Calculated properties

- gas-phase reaction Rh(Me-amd)(C2H4)2 → Rh(C2H4)2 + Me-amd, Me-amd: N,N'-dimethylacetamidinato: PBE0-D3(BJ) reactant Rh-N distance to the leaving group 2.068 Å, total Wiberg-Mayer bond index to the leaving ligand 0.83, Bader charge of the leaving ligand in the reactant -0.43 e, electronic dissociation energy to unrelaxed fragments 402 kJ/mol